DFT results

amorphous B18H38Si44 (density 1.761 g/cm³); r²SCAN+rVV10 (remark: a learned potential made the glass; the alloy has partly unmixed; this method failed its lab check; its conductivities tend to be low); Allen-Feldman thermal conductivity (600 K) 0.489 W/(m K)